Simulation summary

When ordered PbCd₂Se₁.₅Te₁.₅ (Cm) (at 1.5 GPa) is calculated with B3PW91, the calculated lowest direct bandgap is 2.029 eV.